Simulation summary

With r2SCAN, we obtain for Mn2FeRh4Sn [No. 59] a shear modulus of 91 GPa and a Young's modulus of 237 GPa.